r²SCAN on HSE06 geometries run on monoclinic HfO2 (space group P21/c), S on O's site next to Zr on Hf's site, charge +1, spin 1/2, on the O site with 3 Hf at a mean 2.08 Å, about C1 symmetry, nucleus: O with 3 Hf at 2.06 to 2.23 Å and 1 S at 2.35 Å, 2.35 Å from the atom with the most spin (remark: this charge is never the stable one; in a test radical the isotropic part was over 25% off the all-electron value) finished: isotropic ¹⁷O hyperfine coupling a = -62.9 MHz, axial ¹⁷O hyperfine coupling b (A∥ = a + 2b) = -44.3 MHz
DFT-HSE06 run on α-aluminum(III) oxide (space group R-3c, #167), Se substituting for O, charge +1, spin 1/2, about C2 symmetry, nucleus: O with 4 Al at 1.83 to 2.11 Å, 2.77 Å from the atom with the most spin, mean of 2 alike (remark: this charge is never the stable one) finished: isotropic ¹⁷O hyperfine coupling a = -5.86 MHz, axial ¹⁷O hyperfine coupling b (A∥ = a + 2b) = -2.65 MHz, quadrupole coupling eQVzz/h of ¹⁷O = 2.46 MHz, field-gradient asymmetry η = 0.68, net spin on the atom (in its Voronoi cell) = 0.014 electrons, net s spin on the atom (in its PAW sphere) = 0.001 electrons